| crystal | system | method | remark | result |
|---|---|---|---|---|
| CH2OH* dissociation into CH2* and OH* on the Al/Ni-terminated NiAl(110) surface | - | rev-vdW-DF2 | this method missed its lab check | forward barrier Ea,fwd, referenced to the adsorbed reactant 0.51 eV |
| dissociation of adsorbed CFCOH into adsorbed CFCO and H on Rh(211) | - | RPBE//rev-vdW-DF2 | - | forward barrier Ea,fwd, referenced to the adsorbed reactant 0.90 eV; ETS − E(gas-phase reactant) -2.69 eV |
| cleavage of chlorine from surface-bound SiCl2, with SiCl and Cl both staying adsorbed, on TaSi2(10-12) terminated by silicon | - | rev-vdW-DF2 | this method missed its lab check; the saddle is mainly another motion than the bond's breaking | forward barrier Ea,fwd, referenced to the adsorbed reactant 0.29 eV; ETS − E(gas-phase reactant) -1.71 eV |
| elementary step CNC(CH3)(O)NC* + * → CH3C(O)NC* + CN* on Ni(111) | - | RPBE//rev-vdW-DF2 | - | forward barrier Ea,fwd, referenced to the adsorbed reactant 0.00 eV |
| dissociation of adsorbed SiBrN(CH3)2 into SiN(CH3)2* and Br* on Si-terminated C54 TiSi2(111) | - | rev-vdW-DF2 | this method missed its lab check | forward barrier Ea,fwd, referenced to the adsorbed reactant 0.50 eV |
| surface step BH2OC(CF3)(CHC(CF3)(O))* → BHOC(CF3)(CHC(CF3)(O))* + H* on the Ru(0001) surface | - | RPBE//rev-vdW-DF2 | DFT didn't follow the whole path | forward barrier Ea,fwd, referenced to the adsorbed reactant 0.09 eV; ETS − E(gas-phase reactant) -0.75 eV |
| MoO2I2(ads) → MoOI2(ads) + O(ads) on Mo(110) at a B precoverage of 23.2 nm⁻² | 1.12 nm² cell | rev-vdW-DF2 | this method missed its lab check on clean surfaces' barriers; the path may rise further; only an estimate, as no saddle converged | forward barrier Ea,fwd, referenced to the adsorbed reactant 0.16 eV; ETS − E(gas-phase reactant) -1.44 eV |
| dissociation of adsorbed AlH2F into adsorbed AlH2 and F on W(110) | - | r²SCAN+rVV10//rev-vdW-DF2 | the same calculation in rev-vdW-DF2 missed its lab check | forward barrier Ea,fwd, referenced to the adsorbed reactant 1.29 eV; ETS − E(gas-phase reactant) -2.51 eV |
| Ni/Si-terminated NiSi(111): SiH3OC(CH3)(CHC(CH3)(O))* -> acac* + SiH3* | acac: acetylacetonate | RPBE//rev-vdW-DF2 | a lower, chelated state may have been missed | forward barrier Ea,fwd, referenced to the adsorbed reactant 0.44 eV |
| the reaction SiFI* → SiF* + I* on Si-terminated Mo3Si(110) | - | RPBE//rev-vdW-DF2 | - | forward barrier Ea,fwd, referenced to the adsorbed reactant 0.21 eV |
| surface dissociation step CHOH* + * → HCO* + H* on Co/Si-terminated CoSi2(110) | - | optB88-vdW//rev-vdW-DF2 | the same calculation in rev-vdW-DF2 missed its lab check | forward barrier Ea,fwd, referenced to the adsorbed reactant 0.60 eV |
| the reaction AlH(Cp)* → AlH* + (Cp)* on Al-terminated Al3Ti(110) | - | optB88-vdW//rev-vdW-DF2 | the same calculation in rev-vdW-DF2 missed its lab check; the saddle has no imaginary mode on a rigid slab | forward barrier Ea,fwd, referenced to the adsorbed reactant 0.60 eV |
| reaction Mo(C6H6)* → Mo(cyclo[CCHCHCHCHCH])* + H* on Si-terminated tetragonal MoSi2(112) precovered with 9.7 Si per nm² | 1.24 nm² cell | rev-vdW-DF2 | this method missed its lab check on clean surfaces' barriers; the surface itself rearranges; the layer rearranges into a lower form than its reference; the layer has a lower arrangement that the search missed; the barrier may be far too high, as the path may not begin at the reactant's lowest pose; counts from the reactant's rearranged layer; the top may be too high, as its layer is in a higher form than the reactant's; the barrier may be too low, as DFT didn't follow the whole path | forward barrier Ea,fwd, referenced to the adsorbed reactant 2.29 eV; reverse reaction barrier with respect to separately adsorbed products 2.00 eV |
| reaction AlCpCl* → Al(Cp)* + Cl* on Al-terminated θ-CuAl2(001) | - | RPBE//rev-vdW-DF2 | - | forward barrier Ea,fwd, referenced to the adsorbed reactant 0.92 eV |
| dissociation of adsorbed RuCl(CO)2 into adsorbed Ru(CO)2 and adsorbed Cl on the Ru/Si-terminated (110) surface of CsCl-type RuSi | - | r²SCAN+rVV10//rev-vdW-DF2 | the same calculation in rev-vdW-DF2 missed its lab check; the saddle is mainly another motion than the bond's breaking | forward barrier Ea,fwd, referenced to the adsorbed reactant 0.38 eV |
| transfer of one CH3CH(CH2)CH3 ligand from adsorbed Al(CH3CH(CH2)CH3)I2 to the Al-terminated γ-TiAl(110) surface to leave adsorbed AlI2 | - | RPBE//rev-vdW-DF2 | only an estimate, as no saddle converged | forward barrier Ea,fwd, referenced to the adsorbed reactant 0.34 eV; ETS − E(gas-phase reactant) -0.50 eV |